{"compound": "K3Rb3Bi2", "space_group": "P-6m2", "method": "r2SCAN meta-GGA", "mass density [g/cm3]": 3.375, "avg. NN distance rNN [Å]": 3.691, "lattice constant a [Å]": 6.334, "length of lattice vector c [Å]": 11.21, "mean first-shell distance at the Rb site [Å]": 3.922}
{"compound": "wurtzite CuI", "space_group": "P63mc", "measured": "a = 4.31 Å (hP4); CuI (marshite, F-43m): density = 5.68 g/cm³ (measured specific gravity)", "method": "GGA-PBE", "mass density [g/cm3]": 5.644, "avg. NN distance rNN [Å]": 2.628, "lattice constant a [Å]": 4.284, "length of lattice vector c [Å]": 7.051, "average distance from the I site to its 4 nearest neighbors [Å]": 2.630}
{"compound": "STeW", "space_group": "P1, triclinic", "method": "PBE+D3(BJ)", "mass density [g/cm3]": 8.860, "avg. NN distance rNN [Å]": 2.510, "lattice constant a [Å]": 6.606, "b [Å]": 6.632, "length of lattice vector c [Å]": 7.752}
{"compound": "GaAlAs2", "space_group": "P4/mmm", "method": "GGA-PBEsol", "mass density [g/cm3]": 5.554, "avg. NN distance rNN [Å]": 2.633, "lattice constant a [Å]": 3.741, "length of lattice vector c [Å]": 5.266, "average distance from the Ga site to its 6 nearest neighbors [Å]": 2.641}
{"compound": "L12 NbRu3", "system": "under biaxial strain of -0.8% in the (001) plane", "method": "GGA-PBEsol", "mass density [g/cm3]": 11.61, "avg. NN distance rNN [Å]": 2.701, "min. Nb–1NN distance [Å]": 2.701, "largest Nb–ligand distance in the first coordination shell [Å]": 2.724, "strain perpendicular to the (001) plane [%]": 0.926}
{"compound": "Hf2O8SiSn", "space_group": "Imm2, orthorhombic", "method": "GGA-PBEsol", "mass density [g/cm3]": 7.828, "avg. NN distance rNN [Å]": 1.908}
{"compound": "Cs2CuPBr6", "space_group": "P4/mmm", "method": "r2SCAN meta-GGA", "mass density [g/cm3]": 4.646, "avg. NN distance rNN [Å]": 2.813, "lattice constant a [Å]": 5.203, "length of lattice vector c [Å]": 11.09, "average distance from the Cu site to its 4 nearest neighbors [Å]": 2.602}
{"compound": "La2O6RuV", "space_group": "P4/mmm, tetragonal", "method": "GGA-PBE", "mass density [g/cm3]": 7.107, "avg. NN distance rNN [Å]": 2.106, "lattice constant a [Å]": 3.998, "length of lattice vector c [Å]": 7.684, "average distance from the Ru site to its 6 nearest neighbors [Å]": 1.992}
{"compound": "antiperovskite CFe3Ga", "method": "GGA-PBEsol", "mass density [g/cm3]": 8.046, "avg. NN distance rNN [Å]": 2.014, "lattice constant a [Å]": 3.719, "average distance from the Ga site to its 12 nearest neighbors [Å]": 2.630}
{"compound": "Mg2ZrSnO6", "space_group": "P4/mmm", "method": "GGA-PBE", "mass density [g/cm3]": 4.382, "avg. NN distance rNN [Å]": 2.192, "lattice constant a [Å]": 5.734, "length of lattice vector c [Å]": 4.087, "average distance from the Mg site to its 12 nearest neighbors [Å]": 2.875}
{"compound": "AlIn2N2Sb", "space_group": "Imm2, orthorhombic", "method": "GGA-PBEsol", "mass density [g/cm3]": 5.976, "avg. NN distance rNN [Å]": 2.161, "lattice constant a [Å]": 3.347, "b [Å]": 3.951, "length of lattice vector c [Å]": 17.08, "average distance from the N site to its 4 nearest neighbors [Å]": 2.138}
{"compound": "AsGaAlSb3", "space_group": "Imm2", "method": "GGA-PBEsol", "mass density [g/cm3]": 5.161, "avg. NN distance rNN [Å]": 2.675, "lattice constant a [Å]": 4.494, "b [Å]": 4.931, "length of lattice vector c [Å]": 15.59, "average distance from the As site to its 4 nearest neighbors [Å]": 2.664}
{"compound": "B2 RuTi", "space_group": "Pm-3m, cubic", "system": "uniaxially strained by -1.2% along [110]", "method": "GGA-PBE", "mass density [g/cm3]": 8.505, "avg. NN distance rNN [Å]": 2.648, "min. Ru–1NN distance [Å]": 2.648, "largest Ru–ligand distance in the first coordination shell [Å]": 2.679, "mean strain normal to the load axis [%]": 0.379}
{"compound": "Be2CdHgTe4", "space_group": "P3m1, trigonal", "method": "GGA-PBE", "mass density [g/cm3]": 6.003, "avg. NN distance rNN [Å]": 2.559, "lattice constant a [Å]": 4.317, "length of lattice vector c [Å]": 14.42, "mean first-shell distance at the Te site [Å]": 2.602}
{"compound": "Mg4O8SiSn", "space_group": "P2/m, monoclinic", "method": "GGA-PBE", "mass density [g/cm3]": 4.280, "avg. NN distance rNN [Å]": 1.956, "lattice constant a [Å]": 5.124, "b [Å]": 2.973, "length of lattice vector c [Å]": 9.482, "interaxial angle β in the conventional cell [°]": 92.42}
{"compound": "C2CrLiO6", "space_group": "R32, rhombohedral", "method": "GGA-PBE", "mass density [g/cm3]": 2.948, "avg. NN distance rNN [Å]": 1.469, "lattice constant a [Å]": 4.658, "length of lattice vector c [Å]": 16.09, "average distance from the Cr site to its 6 nearest neighbors [Å]": 2.021}